AlAs5B2Ga2 (Imm2) | MACE-MPA-0 (machine-learned potential) | G_VRH 35.86 GPa | E_VRH 92.05 GPa | polycrystalline Poisson's ratio ν (Hill average) 0.283 | HV (empirical estimate) 5.415 GPa | polycrystalline longitudinal elastic wave velocity vl 4.968 km s⁻¹ | polycrystalline shear wave velocity 2.731 km s⁻¹
Li2MnCl4 (I-42m) | DFT-LDA | G_VRH 5.86 GPa | E_VRH 15.87 GPa | single-crystal elastic constant C11 20.39 GPa | single-crystal elastic constant C12 15.24 GPa | single-crystal elastic constant C13 16.94 GPa | single-crystal elastic constant C33 25.61 GPa
Al6NbZr (Amm2) | PET-MAD-S 1.6 (machine-learned potential) | G_VRH 54.66 GPa | E_VRH 139.7 GPa | polycrystalline Poisson's ratio ν (Hill average) 0.278 | polycrystalline longitudinal elastic wave velocity vl 6.368 km s⁻¹ | polycrystalline shear wave velocity 3.533 km s⁻¹ | ΘD (elastic) 461.1 K
Ag6AsAu2 (Immm), on the lattice of Au2Ag6Sb | PET-OMAD-S (machine-learned potential) | G_VRH 25.34 GPa | E_VRH 69.72 GPa | polycrystalline Poisson's ratio ν (Hill average) 0.376 | polycrystalline longitudinal elastic wave velocity vl 3.299 km s⁻¹ | polycrystalline shear wave velocity 1.472 km s⁻¹ | ΘD (elastic) 190.1 K
AmBr2 (P21/c) | r2SCAN meta-GGA | G_VRH 10.72 GPa | E_VRH 27.30 GPa | maximum atom-resolved spin moment 6.653 Bohr magnetons | polycrystalline Poisson's ratio ν (Hill average) 0.273 | polycrystalline longitudinal elastic wave velocity vl 2.258 km s⁻¹ | polycrystalline shear wave velocity 1.262 km s⁻¹
O6P2Ra (P-31m) | PET-MAD-S 1.6 (machine-learned potential) | G_VRH 67.68 GPa | E_VRH 172.9 GPa | single-crystal elastic constant C11 305.6 GPa | single-crystal elastic constant C12 93.54 GPa | single-crystal elastic constant C13 57.04 GPa | single-crystal elastic constant C33 185.0 GPa
Cd2HgTe3 (Imm2) | PET-OMAD-S (machine-learned potential) | G_VRH 11.78 GPa | E_VRH 32.14 GPa | polycrystalline Poisson's ratio ν (Hill average) 0.365 | polycrystalline longitudinal elastic wave velocity vl 2.915 km s⁻¹ | polycrystalline shear wave velocity 1.345 km s⁻¹ | ΘD (elastic) 138.8 K
CoGaS8W4 (F-43m) | MACE-MPA-0 (machine-learned potential) | G_VRH 60.07 GPa | E_VRH 159.9 GPa | single-crystal elastic constant C11 234.5 GPa | single-crystal elastic constant C12 119.7 GPa | single-crystal elastic constant C44 61.92 GPa | polycrystalline Poisson's ratio ν (Hill average) 0.331